Crystal	Space group	System	Theory	Theoretical E_g (direct) [eV]
Al3PSb2	I-4m2	at 3 GPa	hybrid DFT (HSE06)	1.502
thortveitite (Sc2Si2O7)	C2/m	+2.4% biaxial strain in the (001) plane, other dimensions held	DD-r2SCANH	8.022